First-principles data

We ran r2SCAN meta-GGA on intermetallic Sc2Cu3 (space group I4/mmm, tetragonal) and found that its volumetric mass density is 5.93 g/cm^3, its E_compound − E_competing phases is 17 meV atom⁻¹, its cohesive energy (E_coh) is 4.18 eV atom⁻¹ and its density of states at the Fermi level is 0.57 per eV per atom. When intermetallic AcCdIn (space group C2/m, monoclinic) is calculated with r2SCAN meta-GGA, the volumetric mass density is 8.36 g/cm^3, the E_compound − E_competing phases is 9 meV atom⁻¹, the cohesive energy (E_coh) is 2.88 eV atom⁻¹ and the density of states at the Fermi level is 0.51 per eV per atom. We ran r2SCAN meta-GGA on LiSi2N3 (space group Cmc21, orthorhombic) and found that its volumetric mass density is 3.01 g/cm^3, its E_compound − E_competing phases is -109 meV atom⁻¹ and its cohesive energy (E_coh) is 5.53 eV atom⁻¹. We ran r2SCAN meta-GGA on ordered GaSb0.5P0.5 (space group I-42d, tetragonal) and found that its volumetric mass density is 5.03 g/cm^3, its E_compound − E_competing phases is 37 meV atom⁻¹ and its cohesive energy (E_coh) is 3.25 eV atom⁻¹. When trirutile zinc tantalate is calculated with r2SCAN meta-GGA, the volumetric mass density is 8.42 g/cm^3, the E_compound − E_competing phases is 7 meV atom⁻¹ and the cohesive energy (E_coh) is 6.61 eV atom⁻¹. We ran r2SCAN meta-GGA on intermetallic SrMg2Pd (space group Cmcm, orthorhombic) and found that its volumetric mass density is 3.98 g/cm^3, its E_compound − E_competing phases is -16 meV atom⁻¹, its cohesive energy (E_coh) is 2.78 eV atom⁻¹ and its density of states at the Fermi level is 0.60 per eV per atom. We ran r2SCAN meta-GGA on intermetallic AcNiZn2 (space group Pnma, orthorhombic) and found that its volumetric mass density is 8.34 g/cm^3, its E_compound − E_competing phases is 45 meV atom⁻¹, its cohesive energy (E_coh) is 3.07 eV atom⁻¹ and its density of states at the Fermi level is 0.70 per eV per atom. When double perovskite Sr2ScTaO6 (space group P21/c, monoclinic) is calculated with r2SCAN meta-GGA, the volumetric mass density is 6.30 g/cm^3, the E_compound − E_competing phases is -76 meV atom⁻¹ and the cohesive energy (E_coh) is 6.76 eV atom⁻¹. When Ta2BC (space group R-3m, rhombohedral) is calculated with r2SCAN meta-GGA, the volumetric mass density is 13.80 g/cm^3, the E_compound − E_competing phases is 93 meV atom⁻¹, the cohesive energy (E_coh) is 8.12 eV atom⁻¹ and the density of states at the Fermi level is 0.30 per eV per atom. When barium lead bismuth oxide (Ba3PbBi2O9) (space group C2/m, monoclinic) is calculated with r2SCAN meta-GGA, the volumetric mass density is 8.01 g/cm^3, the E_compound − E_competing phases is 4 meV atom⁻¹, the cohesive energy (E_coh) is 4.57 eV atom⁻¹ and the density of states at the Fermi level is 0.08 per eV per atom. When indium telluride (In3Te2) (space group P-3m1, trigonal) is calculated with r2SCAN meta-GGA, the volumetric mass density is 6.08 g/cm^3, the E_compound − E_competing phases is 141 meV atom⁻¹, the cohesive energy (E_coh) is 2.59 eV atom⁻¹ and the density of states at the Fermi level is 0.46 per eV per atom. We ran r2SCAN meta-GGA on intermetallic Mn8Co (space group I4/mmm, tetragonal) and found that its volumetric mass density is 6.54 g/cm^3, its E_compound − E_competing phases is 34 meV atom⁻¹, its cohesive energy (E_coh) is 3.44 eV atom⁻¹ and its density of states at the Fermi level is 0.73 per eV per atom. When potassium silver zirconium telluride (KAgZrTe3) (space group Cmcm, orthorhombic) is calculated with r2SCAN meta-GGA, the volumetric mass density is 5.54 g/cm^3, the E_compound − E_competing phases is 39 meV atom⁻¹ and the cohesive energy (E_coh) is 3.63 eV atom⁻¹. When copper zinc germanide (Cu6Zn2Ge) (space group P-1, triclinic) is calculated with r2SCAN meta-GGA, the volumetric mass density is 8.76 g/cm^3, the E_compound − E_competing phases is 44 meV atom⁻¹, the cohesive energy (E_coh) is 3.38 eV atom⁻¹ and the density of states at the Fermi level is 0.26 per eV per atom. We ran r2SCAN+U on calcium manganese titanium oxide (Ca2MnTiO6) (space group P21/c, monoclinic) and found that its volumetric mass density is 4.31 g/cm^3 and its E_compound − E_competing phases is 12 meV atom⁻¹. We ran r2SCAN meta-GGA on BaSi2O5 (space group Cmce) and found that its volumetric mass density is 5.08 g/cm^3, its E_compound − E_competing phases is 159 meV atom⁻¹ and its cohesive energy (E_coh) is 6.21 eV atom⁻¹. Experimentally, BaSi2O5 (sanbornite (β, orthorhombic), Pnma) has a density of 3.7 g/cm³. When AlB2-type CrB2 (space group P6/mmm) is calculated with r2SCAN meta-GGA, the volumetric mass density is 5.21 g/cm^3, the E_compound − E_competing phases is -12 meV atom⁻¹, the cohesive energy (E_coh) is 5.64 eV atom⁻¹ and the density of states at the Fermi level is 0.37 per eV per atom. Measurements on it find a density of 5.22 g/cm³ (pycnometry). We ran r2SCAN+U on Li2ZnSiO4 (lithium zinc silicate) (space group Pmn21, orthorhombic) and found that its volumetric mass density is 3.54 g/cm^3 and its E_compound − E_competing phases is -36 meV atom⁻¹. When Magnéli phase V6O11 is calculated with r2SCAN+rVV10, the volumetric mass density is 4.76 g/cm^3, the E_compound − E_competing phases is 0 meV atom⁻¹, the cohesive energy (E_coh) is 6.30 eV atom⁻¹ and the density of states at the Fermi level is 0.28 per eV per atom. We ran r2SCAN meta-GGA on Nb2AlC MAX phase (space group P63/mmc, hexagonal) and found that its volumetric mass density is 6.41 g/cm^3, its cohesive energy (E_coh) is 6.61 eV atom⁻¹ and its density of states at the Fermi level is 0.391 per eV per atom. Measurements on Nb2AlC (P63/mmc) find a density of 6.5 g/cm³ (theoretical density from lattice parameters). When vanadium molybdenum oxide (V3MoO6) (space group R32, rhombohedral) is calculated with r2SCAN+rVV10, the volumetric mass density is 5.63 g/cm^3, the E_compound − E_competing phases is 32 meV atom⁻¹ and the cohesive energy (E_coh) is 6.27 eV atom⁻¹. When zirconium copper antimonide (Zr2CuSb3) (space group P21/m, monoclinic) is calculated with r2SCAN+rVV10, the volumetric mass density is 7.60 g/cm^3, the E_compound − E_competing phases is 76 meV atom⁻¹, the cohesive energy (E_coh) is 4.62 eV atom⁻¹ and the density of states at the Fermi level is 0.36 per eV per atom. When intermetallic Er2Mg2Ru (space group I4/mmm, tetragonal) is calculated with r2SCAN meta-GGA, the volumetric mass density is 6.97 g/cm^3, the E_compound − E_competing phases is -5 meV atom⁻¹ and the density of states at the Fermi level is 0.46 per eV per atom. We ran r2SCAN+rVV10 on potassium niobium tungsten oxide (KNbWO6) (space group Ima2, orthorhombic) and found that its volumetric mass density is 4.86 g/cm^3, its E_compound − E_competing phases is 6 meV atom⁻¹ and its cohesive energy (E_coh) is 6.30 eV atom⁻¹.